{"formula": "Ba-Mg-Cu compound Ba2MgCu2", "sg": "P4/mbm", "case": "Va_Ba^× defect, vs. pure elements, 40 atoms/cell", "xc": "DFT (PBEsol)", "defect formation energy [eV]": 1.91}
{"formula": "YMn2Si", "sg": "R3m", "xc": "DFT (PBEsol)", "elastic stiffness c13 [GPa]": 80.42, "elastic stiffness c33 [GPa]": 187.8, "elastic stiffness c44 [GPa]": 56.71, "Poisson's ratio (Voigt–Reuss–Hill average)": 0.284, "polycrystalline P-wave velocity [km s⁻¹]": 6.169, "shear sound speed (polycrystalline) [km s⁻¹]": 3.390}
{"formula": "IrNi3Se8 (iridium nickel selenide)", "sg": "P-3m1", "case": "two-dimensional structure, 3 ML", "xc": "MS-PBEl", "E_vac − EF [eV]": 5.09}
{"formula": "V-W-Mo compound V3W3Mo", "sg": "P-1", "case": "Fe_Mo defect, 1 out of 4", "xc": "r2SCAN meta-GGA", "substitution energy [eV]": 0.80}